Within r2SCAN molecular dynamics, one impact of a neutral 15 eV Ar atom on p(2×2)-reconstructed clean Ge(100) with buckled dimers (incident perpendicular to a 0 K slab, targeted 0.1 Å from the uppermost Ge atom, undeflected path passing 0.10 Å from a top Ge atom and 1.87 Å from one 1.6 Å below the top) (remark: one trajectory, not a mean) is found to have a closest approach of the projectile to any Ge atom of 1.64 Å and a greatest recoil energy of any of the slab's Ge atoms of 11.45 eV.